## [Rh(C$_{2}$H$_{8}$N$_{2}$)(H$_{2}$O)$_{4}$]³⁺ complex in water, octahedral, singlet, ligand bound by 2 amine N; ligand, in any protonation state: ethylenediamine
ωB97M-V/SMD//B3LYP-D4 with no outer waters results
lowest Wiberg bond order from Rh to the ligand's amine N: 0.53
max WBI(Rh–N_amine) to the ligand: 0.54
WBI_min(Rh–OH2): 0.27
highest WBI among the Rh–H2O bonds: 0.35